We ran r2SCANh on La8Ag7AuO16 [P-1] and found that its formation energy is -2.39 eV per atom.

When triclinic yttrium indium aluminum nitride (YIn24Al7N32) [No. 1] is calculated with r2SCANh, the formation energy is -0.43 eV per atom.

We ran DFT-r2SCAN on hexagonal YCoNi4 intermetallic [No. 187] and found that its formation energy is -0.20 eV per atom.

When Magnéli phase V5O9 [No. 2] is calculated with r2SCAN+rVV10, the formation energy is -2.72 eV per atom. Experiment gives V5O9 (P-1) a formation enthalpy of -3380.4 kJ/mol, or -2.5025 eV/atom (298 K).

We ran rev-vdW-DF2 on tetragonal SnBrF [No. 129] and found that its formation energy is -1.59 eV per atom.

When lapieite (CuNiSbS3) is calculated with DFT-r2SCAN, the formation energy is -0.39 eV per atom.

When trigonal scandium gallium vanadium oxide (ScGa8V7O24) [No. 164] is calculated with r2SCAN+U, the formation energy is -2.39 eV per atom.

When Fe4CoAl2 [R-3m] is calculated with DFT-r2SCAN, the formation energy is -0.21 eV per atom.

When monoclinic strontium beryllium hafnium oxide (Sr23BeHf4O32) [No. 8] is calculated with DFT-PBEsol, the formation energy is -2.97 eV per atom.

When bcc La is calculated with DFT-r2SCAN, the formation energy is 0.10 eV per atom.

We ran DFT-r2SCAN on orthorhombic cesium yttrium zinc telluride (CsYZnTe3) [No. 63] and found that its formation energy is -1.32 eV per atom.

We ran DFT-HSE06 on tetragonal ordered InAs0.5P0.5 [No. 115] and found that its formation energy is -0.34 eV per atom.

We ran DFT-r2SCAN on tetragonal MgTiPt2 intermetallic [No. 123] and found that its formation energy is -0.97 eV per atom.

When rhombohedral iridium oxide (IrO3) [No. 167] is calculated with DFT-PBEsol, the formation energy is -0.64 eV per atom.

We ran r2SCAN+rVV10 on tetragonal Ca3Hg2 intermetallic [No. 127] and found that its formation energy is -0.51 eV per atom. Experimentally, it has a formation enthalpy of -239 kJ/mol (298 K, Knudsen effusion mass spectrometry).

When La4Sb3S [P2/c] is calculated with DFT-r2SCAN, the formation energy is -1.73 eV per atom.